Computed values

DFT (r2SCAN) predicts that the (10-10) surface of ZrPo (space group P63/mmc) (16.3 Å film) has a specific surface energy of 0.57 J m⁻².
MACE-MPA-0 (machine-learned potential) predicts that Ti4AgAu3Zn8 (space group I4/mmm) has a ΔE<sub>f</sub> of -0.18 eV/atom.